{"compound": "AgAl5", "space_group": "#156", "system": "Al_i⁰, 48-atom cell, Al-rich", "method": "DFT (r2SCAN)", "remark": "doubtful: the cell, or its vacuum, may be too small for this result", "formation energy [eV]": 2.31}
{"compound": "CrCuAl", "space_group": "#129", "method": "hybrid DFT (HSE06)", "density of states within about 0.4 eV of the Fermi level [states/eV per atom]": 0.262}